First-principles data

Sn2Sb2Te5 [P-3m1, No. 164] by r2SCAN+rVV10 => strongest infrared line 36 cm⁻¹, strength of the strongest infrared line 8474 km/mol per formula unit, strength per volume of all the infrared lines 36.21 km/mol per Å³, share of the strongest infrared line in the strength of all 81 %, highest vibration at Γ, without the longitudinal shift 162 cm⁻¹
Ba3Sc4O9 [P6_3/m, No. 176] by r2SCAN => strongest infrared line 287 cm⁻¹, strength of the strongest infrared line 4708 km/mol per formula unit, strength per volume of all the infrared lines 67.72 km/mol per Å³, share of the strongest infrared line in the strength of all 30 %, highest vibration at Γ, without the longitudinal shift 752 cm⁻¹